1. reaction Ti(CH3NCH2)(N(CH3)2)* → Ti(N(CH3)2)* + CH3NCH2* on Al-terminated Al3Ti(110) precovered with 8.6 C per nm², lateral cell area: 1.4 nm²: RPBE//rev-vdW-DF2 (remark: the surface itself rearranges; the layer rearranges into a higher form than its reference, and a lower one may exist; the layer has a lower arrangement that the search missed; the barrier may be too high, as the path starts above the reactants' lowest state; may include a further rebuilding of the surface) E$_{TS}$ − E$_{IS}$, with the adsorbed reactant as initial state 1.56 eV
2. elementary step Rh(CH$_{2}$CHCH$_{2}$)$_{3}$* → Rh(CH$_{2}$CHCH$_{2}$)$_{2}$(CH$_{2}$CHCH)* + H* on NH-covered Rh(211) with 7.9 preadsorbed NH per nm², lateral cell area: 1.78 nm²: optB88-vdW//rev-vdW-DF2 (remark: the same calculation in rev-vdW-DF2 missed its lab check on clean surfaces' barriers; an adsorbed state may be short-lived; the layer rearranges into a higher form than its reference, and a lower one may exist; the barrier may be too low, as DFT didn't follow the whole path) E$_{TS}$ − E$_{IS}$, with the adsorbed reactant as initial state 1.28 eV
3. the reaction SiF2CH3* → SiFCH3* + F* on Ni/Si-terminated NiSi(010) (axes b < a < c): RPBE//rev-vdW-DF2 E$_{TS}$ − E$_{IS}$, with the adsorbed reactant as initial state 0.54 eV
4. HCOOH* → COOH* + H* on Ir(211) at a MeCp precoverage of 1.6 nm⁻², lateral cell area: 1.82 nm²: optB88-vdW//rev-vdW-DF2 (remark: the same calculation in rev-vdW-DF2 missed its lab check on clean surfaces' barriers) E$_{TS}$ − E$_{IS}$, with the adsorbed reactant as initial state 0.20 eV, reverse reaction barrier with respect to separately adsorbed products 1.18 eV
5. reaction Hf(N(CH3)2)2Cp(NH)* → Hf(HN(CH3)2)(N(CH3)2)CpN* on Hf/N-terminated HfN(100): optB88-vdW//rev-vdW-DF2 (remark: the same calculation in rev-vdW-DF2 missed its lab check; the barrier may be far too high, as the path may not begin at the reactant's lowest pose; further bonds break past the saddle) E$_{TS}$ − E$_{IS}$, with the adsorbed reactant as initial state 2.46 eV
6. the reaction CCHCHCHCC* → CCCHCHCC* + H* on Si/Ti-terminated C54-TiSi2(131) (axes a < b < c): RPBE//rev-vdW-DF2 (remark: the surface itself rearranges; a much lower path may exist) E$_{TS}$ − E$_{IS}$, with the adsorbed reactant as initial state 1.58 eV
7. cleavage of AlH(CH$_{3}$)$_{2}$* into Al(CH$_{3}$)$_{2}$* and H* on the (110) face of Al/Ni-terminated NiAl predosed with 3.0 Me-amd per square nanometre, 1.64 nm² cell, Me-amd: N,N'-dimethylacetamidinate: RPBE//rev-vdW-DF2 (remark: the reactant is unbound in this method, so this means little; the top lies below the separated reactants or products) E$_{TS}$ − E$_{IS}$, with the adsorbed reactant as initial state -0.01 eV
8. reaction Ni(tmeda)(C2H5)Cl* → Ni(tmeda)Cl* + C2H5* on Ni(111), tmeda: tetramethylethylenediamine: RPBE//rev-vdW-DF2 (remark: the barrier may be too low, as DFT didn't follow the whole path) E$_{TS}$ − E$_{IS}$, with the adsorbed reactant as initial state 0.25 eV
9. the reaction Al(C2H5)2Cl* → Al(C2H5)2* + Cl* on Al-terminated D023-ZrAl3(110): optB88-vdW//rev-vdW-DF2 (remark: the same calculation in rev-vdW-DF2 missed its lab check; a reactant or product has no intact minimum) E$_{TS}$ − E$_{IS}$, with the adsorbed reactant as initial state 0.14 eV, E$_{a}$,app (from the gas-phase reactant) -1.48 eV
10. elementary step (CH$_{3}$)$_{3}$CNH$_{2}$* → (CH$_{3}$)$_{3}$CNH* + H* on CO-covered Mo(110) with 10.7 preadsorbed CO per nm², lateral cell area: 1.12 nm²: rev-vdW-DF2 (remark: this method missed its lab check on clean surfaces' barriers) E$_{TS}$ − E$_{IS}$, with the adsorbed reactant as initial state 1.26 eV, E$_{a}$,app (from the gas-phase reactant) 0.87 eV
11. the reaction IrCl* → Ir* + Cl* on Al/Ir-terminated IrAl(110) precovered with 3.9 I per nm², 1.02 nm² cell: rev-vdW-DF2 (remark: this method missed its lab check on clean surfaces' barriers) E$_{TS}$ − E$_{IS}$, with the adsorbed reactant as initial state 0.53 eV, reverse reaction barrier with respect to separately adsorbed products 0.28 eV, ΔE$_{TS}$ relative to the clean surface (gas-phase reference for both) 0.20 eV
12. reaction TaH(NH3)Cp2* → Ta(NH3)Cp2* + H* on N-terminated ε-TaN(10-11): rev-vdW-DF2 (remark: this method missed its lab check; an adsorbate's ring lies on the surface, and has nearly left its metal; the barrier may be far too high, as the path may not begin at the reactant's lowest pose) E$_{TS}$ − E$_{IS}$, with the adsorbed reactant as initial state 0.67 eV
13. dissociation of adsorbed SiClI$_{3}$ into SiClI$_{2}$* and I* on Si-terminated Mo$_{5}$Si$_{3}$(110): optB88-vdW//rev-vdW-DF2 (remark: the same calculation in rev-vdW-DF2 missed its lab check) E$_{TS}$ − E$_{IS}$, with the adsorbed reactant as initial state 1.17 eV, E$_{a}$,app (from the gas-phase reactant) -1.30 eV
14. the reaction HCOOH* → HCOO* + H* on Ru(10-15) precovered with 8.9 O per nm², 1.35 nm² cell: r2SCAN+rVV10//rev-vdW-DF2 (remark: the same calculation in rev-vdW-DF2 missed its lab check on clean surfaces' barriers; the layer rearranges into a higher form than its reference, and a lower one may exist; the search may have missed a lower arrangement of the layer) E$_{TS}$ − E$_{IS}$, with the adsorbed reactant as initial state 1.01 eV, reverse reaction barrier with respect to separately adsorbed products 1.34 eV, ΔE$_{TS}$ relative to the clean surface (gas-phase reference for both) 0.82 eV
15. reaction Al(CH3)* → Al* + CH3* on Al/Rh-terminated RhAl(110) precovered with 15.8 Al per nm², lateral cell area: 1.01 nm²: r2SCAN+rVV10//rev-vdW-DF2 (remark: the same calculation in rev-vdW-DF2 missed its lab check on clean surfaces' barriers; the surface itself rearranges) E$_{TS}$ − E$_{IS}$, with the adsorbed reactant as initial state 0.81 eV, reverse reaction barrier with respect to separately adsorbed products 0.36 eV
16. HCHO* dissociating to CH$_{2}$* + O* on Al/Cu-terminated θ-CuAl$_{2}$(101): r2SCAN+rVV10//rev-vdW-DF2 (remark: the same calculation in rev-vdW-DF2 missed its lab check) E$_{TS}$ − E$_{IS}$, with the adsorbed reactant as initial state 0.67 eV, E$_{a}$,app (from the gas-phase reactant) -1.14 eV
17. reaction cyclo[CH$_{2}$CH$_{2}$CH$_{2}$CH$_{2}$CH$_{2}$CH]* → cyclo[CH$_{2}$CH$_{2}$CH$_{2}$CH$_{2}$CHCH]* + H* on Mo/Si-terminated tetragonal MoSi$_{2}$(110): r2SCAN+rVV10//rev-vdW-DF2 (remark: the same calculation in rev-vdW-DF2 missed its lab check; the barrier may be too low, as DFT didn't follow the whole path) E$_{TS}$ − E$_{IS}$, with the adsorbed reactant as initial state 0.74 eV
18. Co(CH$_{2}$CHCH$_{2}$)(CO)$_{3}$(ads) → Co(CO)$_{3}$(ads) + CH$_{2}$CHCH$_{2}$(ads) on mixed-terminated (Co/Si) CoSi$_{2}$(110): RPBE//rev-vdW-DF2 (remark: an adsorbed state has a lower form, perhaps behind a barrier; the path may rise further; only an estimate, as no saddle converged; further bonds break past the saddle; the reactant is unbound in this method, so this means little) E$_{TS}$ − E$_{IS}$, with the adsorbed reactant as initial state 0.00 eV
19. reaction SiCl$_{4}$* → SiCl$_{3}$* + Cl* on Ni-terminated δ-Ni$_{2}$Si(100) (axes b < a < c) precovered with 5.7 CO per nm², lateral cell area: 1.05 nm²: RPBE//rev-vdW-DF2 (remark: the layer rearranges into a higher form than its reference, and a lower one may exist; the reactant is unbound in this method, so this means little) E$_{TS}$ − E$_{IS}$, with the adsorbed reactant as initial state 1.20 eV
20. Si$_{3}$H$_{8}$(ads) → SiH$_{3}$SiH$_{2}$SiH$_{2}$(ads) + H(ads) on NiSi$_{2}$(111) (Si termination, Cl precoverage 8.7 nm⁻²), lateral cell area: 1.15 nm²: r2SCAN+rVV10//rev-vdW-DF2 (remark: the same calculation in rev-vdW-DF2 missed its lab check on clean surfaces' barriers; the surface itself rearranges; the layer rearranges into a higher form than its reference, and a lower one may exist) E$_{TS}$ − E$_{IS}$, with the adsorbed reactant as initial state 1.64 eV, reverse reaction barrier with respect to separately adsorbed products 0.92 eV, E$_{a}$,app (from the gas-phase reactant) 1.27 eV, ΔE$_{TS}$ relative to the clean surface (gas-phase reference for both) 1.08 eV
21. surface reaction SiCl$_{4}$* → SiCl$_{3}$* + Cl* over PtSi(011), Si-terminated, axes b < a < c, with a preadsorbed Pt density of 17.7 per nm², lateral cell area: 1.58 nm²: rev-vdW-DF2 (remark: this method missed its lab check on clean surfaces' barriers; the saddle is mainly another motion than the bond's breaking) E$_{TS}$ − E$_{IS}$, with the adsorbed reactant as initial state 0.21 eV, E$_{a}$,app (from the gas-phase reactant) -0.41 eV
22. the reaction SiH2I* → SiH2* + I* on Sc/Si-terminated ScSi(010) (axes c < a < b): r2SCAN+rVV10//rev-vdW-DF2 (remark: the same calculation in rev-vdW-DF2 missed its lab check; a bond is so stretched that an adsorbate may be little more than its pieces) E$_{TS}$ − E$_{IS}$, with the adsorbed reactant as initial state 0.11 eV
23. CH$_{3}$NH$_{2}$(ads) → CH$_{2}$NH$_{2}$(ads) + H(ads) on the Pt(111) surface: RPBE//rev-vdW-DF2 E$_{TS}$ − E$_{IS}$, with the adsorbed reactant as initial state 1.29 eV, E$_{a}$,app (from the gas-phase reactant) 0.64 eV
24. the reaction Al(EtCp)(CH3)2* → Al(CH3)2* + (EtCp)* on Al-terminated Ni2Al3(10-11): optB88-vdW//rev-vdW-DF2 (remark: the same calculation in rev-vdW-DF2 missed its lab check; an adsorbate's ring lies on the surface, and has nearly left its metal) E$_{TS}$ − E$_{IS}$, with the adsorbed reactant as initial state 0.22 eV